According to r2SCAN ΔSCF on r2SCAN+rVV10 geometries, a surface Al atom (bonded to 5 O, and to O of the adsorbate; 2.0 Å below the adsorbate-free surface's top heavy atom) beside intact adsorbed MeOH on amorphous Al2O3 with 7.2 OH groups/nm² (θ = 0.90 nm⁻²) (remark: one small patch, and a learned potential made the glass; the surface is metastable, as it has a lower form) has a XPS chemical shift of Al 2p3/2 from the substrate component of 0.76 eV, an Al 2p3/2 initial-state shift vs. the substrate line of 0.59 eV and a screening component of the substrate-referenced aluminum 2p3/2 binding-energy shift of 0.17 eV.
According to PBEsol ΔSCF on r2SCAN+rVV10 geometries, a surface Al atom (bonded to 6 Ru and 3 Al, and to O of the adsorbate; 0.1 Å above the adsorbate-free surface's top heavy atom) beside reacted MoOCl4 (split into Cl3MoO (on Al and Ru) and Cl (on Al and Ru)) on bare RuAl(110) surface (θ = 1.00 nm⁻²) (remark: its lab check passed, but had no case like this; other products may be lower) has a XPS chemical shift of Al 2p3/2 from the substrate component of 0.54 eV.
According to r2SCAN ΔSCF on r2SCAN+rVV10 geometries, an Al atom (bonded to 2 C and Cl, and to 3 Cu of the surface) of intact adsorbed AlMe2Cl on clean Cu(111) (θ = 1.14 nm⁻²) (remark: not checked against measurements) has an Al 2p3/2 binding energy shift relative to Al bonded to 2 C and Cl in gas-phase AlMe2Cl, with the work function of the adsorbate-free surface added of -3.04 eV, an initial-state part of the Al 2p3/2 shift (relative to Al bonded to 2 C and Cl in gaseous AlMe2Cl, after adding the adsorbate-free surface's work function) of -0.13 eV and a final-state (screening) part of the Al 2p3/2 shift (relative to Al bonded to 2 C and Cl in gaseous AlMe2Cl, after adding the adsorbate-free surface's work function) of -2.91 eV.
At the r2SCAN ΔSCF on r2SCAN+rVV10 geometries level, a surface Al atom (bonded to 3 N, and to Cl of the adsorbate; 1.7 Å below the adsorbate-free surface's top heavy atom) beside reacted AlMe2Cl (split into C2H6Al (on Al and F) and Cl (on Al)) on AlN (0001) face with adsorbed fluorine (F/top-layer Al atomic ratio = 0.75) (θ = 1.00 nm⁻²) (remark: its lab check passed, but had no case like this; the slab has an unscreened polarization field; the slab's own field lowers the top's lines by roughly 0.55 eV against the substrate's; other products may be lower) shows a XPS chemical shift of Al 2p3/2 from the substrate component of -0.12 eV and an Al 2p3/2 initial-state shift vs. the substrate line of -0.26 eV.
According to PBEsol ΔSCF on r2SCAN+rVV10 geometries, an Al atom (in AlCl2; bonded to 2 Cl, and to 2 O of the surface) of the adsorbed product of the step O-H* + AlCl3 → O-AlCl2* + HCl on amorphous SiO2 with 4.1 OH groups/nm² (θ = 0.69 nm⁻²) (remark: not checked against measurements; one small patch, and a learned potential made the glass; the surface is metastable, as it has a lower form; the product may have lower forms) has a ΔBE(Al 2p3/2) vs. gas-phase AlCl3 (reference Al bonded to 3 Cl) of -1.83 eV.
At the r2SCAN ΔSCF on r2SCAN+rVV10 geometries level, a surface Al atom (bonded to 6 Ni and 4 Al, and to I of the adsorbate; 0.1 Å below the adsorbate-free surface's top heavy atom; one of 4 alike) beside reacted SiI4 (split into Si (on Al and Ni) and 4 × I (on Al and Ni)) on bare NiAl(110) surface (θ = 1.08 nm⁻²) (remark: its lab check passed, but had no case like this; other products may be lower) shows a XPS chemical shift of Al 2p3/2 from the substrate component of 0.27 eV, an Al 2p3/2 initial-state shift vs. the substrate line of 0.49 eV and a screening component of the substrate-referenced aluminum 2p3/2 binding-energy shift of -0.22 eV.